Computed values

- GaAs [F-43m], recoiling As atom, bonded to 4 Ga, 144-atom cell at 0 K, kicked along [1 0.08 0.09], 55° from pointing at a bonded neighbour, on a line that passes 1.5 Å from the Ga atom 4.5 Å ahead: r²SCAN molecular dynamics (remark: not checked against measurements) stored energy E$_{stored}$ of the relaxed displacement damage from a primary knock-on atom of 14.3 eV 7.17 eV
- incoming Zn atom adsorbed on Ir(111) with 15.5 Zn per nm² already on the surface, 1.03 nm² of surface per periodic cell: r²SCAN+rVV10//rev-vdW-DF2 (remark: the same calculation in rev-vdW-DF2 missed its lab check on clean surfaces) adsorption energy E$_{ads}$ (negative = bound) -0.77 eV, ΔΔE_ads vs. clean surface (positive = weaker binding) 1.48 eV
- the gas-phase reaction [GaH3]2 → 2 GaH3: a collision-limit estimate on ωB97M-V//PBE0-D3(BJ) (remark: not checked against measurements) log10 of the upper-bound first-order rate constant (s⁻¹) in the high-pressure limit at 200 °C 6.0, log10 of the upper-bound first-order rate constant (s⁻¹) in the high-pressure limit at 300 °C 7.8, log10 of the upper-bound first-order rate constant (s⁻¹) in the high-pressure limit at 400 °C 9.1
- CuInP2S6-type monolayer of CuInP2Se6 in its polar form, the polar form is taken with its dipole pointing up, in an applied vertical field D/ε0, positive upward, atoms held fixed: r²SCAN+rVV10 (remark: not checked against measurements) perpendicular electronic 2D polarizability α$_{2D}$/ε_0 (slope of potential step vs. external field) 5.49 Å